Simulation summary

| Crystal | Symmetry | Case | Method | Remark | Result | experiment |
|---|---|---|---|---|---|---|
| AgAlS2 | P3m1 | +3% biaxial strain in the (0001) plane | DFT-r2SCAN | - | lowest optical phonon at the zone centre (negative if imaginary) 33.81 cm⁻¹; mean electronic relative permittivity 6.697; long-wavelength refractive index (mean over directions) 2.588; birefringence (extraordinary less ordinary index) 0.136 | unstrained AgAlS2 (chalcopyrite, I-42d): refractive index 2.3 |
| HfS<sub>2</sub> | Fd-3m, cubic | - | LDA (VWN) | - | calculated smallest direct gap 0.393 eV | - |
| BiSr<sub>3</sub>Br<sub>3</sub> | Pm-3m, cubic | - | DFT-HSE06 | - | formation energy -1.91 eV/atom | - |
| Pt<sub>4</sub>LaBa | F-43m, cubic | - | DFT-HSE06 | doubtful: it includes the strain energy of another functional's geometry | formation energy -1.01 eV/atom | - |
| InGa4Sb5 | R3m | at 3 GPa | DFT-PBEsol | - | volume 28.2 Å³/atom | - |
| Sn<sub>3</sub>Cu<sub>2</sub>La | P6/mmm, hexagonal | on the lattice of LaCu2Ga3 | DFT-r2SCAN | - | lowest optical phonon at the zone centre (negative if imaginary) -78.38 cm⁻¹ | - |
| ordered Mg<sub>0.25</sub>Zn<sub>0.75</sub>O | I-42m, tetragonal | +1% uniaxial strain along [100], other dimensions held | rigid-ion Morse (force field) | - | energy relative to the unstrained cell 0.591 meV/atom; uniaxial stress, positive in tension 1.605 GPa | - |
| Cs₄P₂Zn | R-3m | +0.8% biaxial strain in the (0001) plane | DFT-PBEsol | - | energy relative to the unstrained cell 0.532 meV/atom; mean in-plane stress, positive in tension 0.256 GPa | - |